Simulation summary

(100) ReZr10Sb5 surface [I422]
functional: RPBE
remark: on (100), with the saddle 1.77 eV below the gas
Ea(N2(g) dissociative adsorption, RPBE): 0.00 eV